Tl3AsSe4 (R3m) by r2SCAN -> net magnetic moment μ 0.00 μB/atom
ZnSe, doped with 10^16 cm⁻³ Li, grown at 825 °C with anion share 1 and 10^−1 bar of hydrogen, annealed at 500 °C by r2SCAN -> log₁₀ of the valence-band hole concentration in cm⁻³ 17.55, log10 of the solubility limit in cm⁻³ 20.22, thermodynamic supersaturation -1.34 eV